{"formula": "monoclinic C6I2N4Se2", "sg": "P21/c, #14", "case": "at a pressure of 6 GPa", "xc": "r²SCAN+D3(BJ)", "V/N [Å3/atom]": 14.2}